DFT results

formula, space group, case, functional, remark, result, experiment
VSnTe4, "P3m1, No. 156", spins ferromagnetic, DFT-r2SCAN, -, density of states within about 0.4 eV of the Fermi level 0.668 states/eV per atom; spin polarisation near the Fermi level 48.00 %; largest spin moment on one atom 1.928 μB, -
hcp Tl, -, -, PET-OMAD-S (machine-learned potential), -, lowest optical phonon at the zone centre (negative if imaginary) 26.09 cm⁻¹, -
Nb2V2CN3, Imm2, "+3% uniaxial strain along [001], other dimensions held", PET-MAD-S 1.6 (machine-learned potential), -, "energy relative to the unstrained cell 14.58 meV/atom; uniaxial stress, positive in tension 15.41 GPa", -
NaBiTi2O6, "C2/m, No. 12", -1% biaxial strain in the (100) plane, CHGNet 0.3.0 (machine-learned potential), -, "energy relative to the unstrained cell 1.121 meV/atom; mean in-plane stress, positive in tension -1.106 GPa", -
zinc blende Si0.5Sn0.5, -, -, LAK, -, energy relative to the I-4m2 structure -510.9 meV/atom, -
InTe, "P63/mmc, No. 194", -, PBE+D3, without LO-TO splitting, highest zone-center phonon 207 cm-1, -
cubic TaC, -, -, MACE-MPA-0 (machine-learned potential), -, bulk modulus 385 GPa, bulk modulus 330 GPa
K2SnF4, "I4/mmm, No. 139", -, DFT-PBEsol, -, computed smallest direct gap 2.237 eV, -
BiScO3, "R3c, No. 161", on the lattice of BiFeO3, DFT-PBE, -, computed band gap 3.1 eV, -
CsBr2Cl, P4/mmm, -, GW (G0W0 from PBE), "doubtful: the step to a band edge, which was taken from another method's bands, may not hold here", computed band gap 3.6 eV, -
LuNbO2Se2, P-4m2, at 8 GPa, DFT (LDA), -, volume 17 Å³/atom, -
Ru5Mo, P-3m1, -, DFT-PBEsol, -, volume 14 Å³/atom, -
ordered MgS0.75Te0.25, "Pm, No. 6", +0.75% uniaxial strain along [010], DFT-r2SCAN, -, lattice constant a 9.696 Å; lattice constant b 4.205 Å; lattice constant c 9.870 Å; density 2.655 g/cm³; mean distance to the nearest neighbour 2.495 Å; shortest distance from S to its first shell of neighbours 2.440 Å, -
SnTe, "Pnma, No. 62", -, DFT-r2SCAN, doubtful: it includes the strain energy of another functional's geometry, energy relative to the Cmcm structure -11.28 meV/atom, -
Ga2AlPAs2, "P3m1, No. 156", +0.5% biaxial strain in the (0001) plane, MACE-MPA-0 (machine-learned potential), -, "energy relative to the unstrained cell 0.567 meV/atom; mean in-plane stress, positive in tension 0.800 GPa", -
HfTe2, -, sheet, PW91, -, density of states within about 0.2 eV of the Fermi level 0.234 states/eV per atom; mean in-plane Young's modulus of the sheet 44.06 N/m, -
HfSiO4, "P-6m2, No. 187", -, DFT-HSE06, -, computed smallest direct gap 6.321 eV, -
InTaO4, "Cmmm, No. 65", on the lattice of InVO4, mBJ, -, electron effective mass 1.01 m_e, -
NiCu3, "R-3m, No. 166", -, PET-OMat-S (machine-learned potential), -, volume 11 Å³/atom, -
LiC, "Immm, No. 71", "+3% uniaxial strain along [001], other dimensions held", PBE+D3(BJ), -, "energy relative to the unstrained cell 2.679 meV/atom; uniaxial stress, positive in tension 2.603 GPa", -
ordered Ba0.5Sr0.5RuO3, "P4/mmm, No. 123", -, MACE-MPA-0 (machine-learned potential), -, lowest optical phonon at the zone centre (negative if imaginary) 71.68 cm⁻¹, -
BiAgO2, R-3m, -, optB88-vdW, -, elastic constant C33 180.5 GPa; elastic constant C44 7.88 GPa; Poisson's ratio (Hill average) 0.399, -
MnCuB8, "C2/m, No. 12", at 6 GPa, DFT-PBE, -, density of states within about 0.2 eV of the Fermi level 0.287 states/eV per atom; spin polarisation near the Fermi level 3.87 %; largest spin moment on one atom 0.510 μB, -
Ti4Al2CN, "P-3m1, No. 164", at 2.5 GPa, DFT (LDA), -, density of states at the Fermi level 0.488 states/eV per atom, -